Crystal	Space group	System	Theory	Remark	Result
molybdenum mononitride (MoN)	Pnma, orthorhombic	Ge diffusion by exchange with a vacancy, on the Mo site, paired with a V_Mo, axes b < c < a	PBEsol on r2SCAN geometries	not checked against measurements; the perfect host can distort, which makes this less sure; a structure wasn't relaxed in its final electronic state	binding energy of the solute–vacancy pair (positive values mean binding) 0.77 eV
the reaction SiHI3* → SiI3* + H* on Si-terminated hexagonal MoSi2(10-11)	-	-	harmonic transition-state theory on rev-vdW-DF2	this method missed its lab check on barriers; the surface itself rearranges; an adsorbate has partly split; the saddle is mainly another motion than the bond's breaking; further bonds break past the saddle	log10 of the site-normalized backward rate constant in s⁻¹ at unit coverages, 300 °C 0.4
diamond cubic Si	Fd-3m	In on Si's site next to interstitial Ni, charge 0, spin 1/2, about Cs symmetry, nucleus: Ni with 5 Si at 2.27 to 2.37 Å and 1 In at 2.53 Å, part of the defect and with the most spin	DD-PBE0 on HSE06 geometries	not checked against measurements	CQ(⁶¹Ni) -6.47 MHz
Ru at the coincidence interface of Cu(111) with two sheets of 2H-MoS2	-	one solute per 1.04 nm² of interface, lattice-matched at 19:12 surface cells with a 6.6° twist, mismatch strain of -0.2% and -0.2% taken up by MoS2	r2SCAN+rVV10	not checked against measurements; an idealized interface, with no sites tried inside the MoS2	energy change on moving the solute from a substitutional site in bulk Cu to the most stable segregation site -0.47 eV
substitutional Cu at the Al site of the Σ5 (210)[001] symmetric tilt grain boundary in CsCl-type RuAl	-	solute swapped for an Al atom 1.6 Å from the plane of the boundary, one per 1.19 nm² of boundary area	r2SCAN	not checked against measurements	segregation energy relative to a substitutional site in bulk RuAl (negative = favorable segregation) -0.41 eV
substitutional Ni at the Al site of the Σ5 (310)[001] symmetric tilt grain boundary in CsCl-type RhAl	-	1 solute atom per 0.84 nm²	PBEsol	not checked against measurements	solute segregation energy to the energetically preferred site from a substitutional site in bulk RhAl (negative if bound) -0.35 eV
the gas-phase protolysis Ti(NH2)CpCl2 + NH3 → Ti(NH2)2CpCl + HCl	-	-	transition-state theory with Eckart tunneling on ωB97M-V//ωB97X-D3(BJ)	this method missed its lab check on rates	log₁₀[k∞(100 °C)/(cm³ molec⁻¹ s⁻¹)] -22.4; log₁₀[k∞(200 °C)/(cm³ molec⁻¹ s⁻¹)] -20.5; log₁₀[k∞(300 °C)/(cm³ molec⁻¹ s⁻¹)] -19.3; log₁₀[k∞(400 °C)/(cm³ molec⁻¹ s⁻¹)] -18.4
rearranged form of bare C54-TiSi2(001), after adsorbing 0.6 F per nm²	-	reaction HF(g) → F(surface) + 1/2 H2(g), 1.57 nm² cell	RPBE//r2SCAN+rVV10	not checked against measurements; a rebuilt layer, which a real surface needn't reach	average reaction energy from zero to this coverage -1.24 eV
reaction acac* → CH3C(CH)O* + CH3CO* on Ir(100)	-	acac: acetylacetonate	harmonic transition-state theory on r2SCAN+rVV10//rev-vdW-DF2	the same calculation in rev-vdW-DF2 missed its lab check on barriers	log10 k_fwd (s⁻¹) at 200 °C 9.1; log10 k_fwd (s⁻¹) at 300 °C 9.8; log10 k_fwd (s⁻¹) at 400 °C 10.4; log10 of the site-normalized backward rate constant in s⁻¹ at unit coverages, 300 °C 1.0
2H-tungsten diselenide	-	pair made of P incorporated on the Se sublattice and Nb incorporated on the W sublattice, 2H polytype, at the measured lattice, charge 0, Cs symmetry, local vibrational mode: the highest of 3	r2SCAN	-	kinetic energy distribution (KED) fraction for the P atom in the defect 0.83; fraction of the mode's kinetic energy on a Nb atom 2.42 Å from the defect's P atom 0.10; fraction of the mode's kinetic energy on a W atom 2.37 Å from the defect's P atom (larger fraction of 2 such atoms) 0.03; kinetic energy fraction of the mode localized on the smaller contributor of the 2 W neighbors at 2.37 Å from the defect P 0.03; inclination to the c axis of the motion of the phosphorus atom in the defect 77 deg
acetylacetonate release SiI3OC(CH3)(CHC(CH3)(O))* → acac* + SiI3* on mixed Co/Si-terminated CoSi2(110)	-	acac: acetylacetonate	harmonic transition-state theory on r2SCAN+rVV10//rev-vdW-DF2	the same calculation in rev-vdW-DF2 missed its lab check on barriers; a lower, chelated state may have been missed; a lower path, on which other bonds change too, may exist	log10 k_fwd (s⁻¹) at 200 °C 4.6; log10 k_fwd (s⁻¹) at 300 °C 6.1; log10 k_fwd (s⁻¹) at 400 °C 7.2
H_i defect in amorphous In-Sn oxide, cation ratio In:Sn = 1:1	-	+1 charge, hydroxyl H on an O linked to Sn at 2.16 Å and In at 2.24, 2.39 Å, next O at 1.74 Å from H	r2SCAN	a learned potential made the glass; this method's wavenumbers just missed their lab check	harmonic O-H stretching frequency 3187 1/cm; O–H distance 0.993 angstrom; Bader net charge on hydrogen 0.62 e